r2SCAN+rVV10 run on α-cristobalite SiO₂(101) with a single-silanol density of 4.9 nm⁻², band of the O-H stretch of weakly hydrogen-bonded OH bonded to Si (the higher in wavenumber of 2 such; 2 modes per cell) at the reacting site before the step O-H* + Si(nPr)Cl3 → O-Si(nPr)Cl2* + HCl, supercell cross-section 1.6 nm² (remark: such values missed their lab check in r2SCAN+rVV10) finished: harmonic wavenumber (intensity-weighted mean) = 3773 cm-1, harmonic wavenumber with D in place of H = 2747 cm-1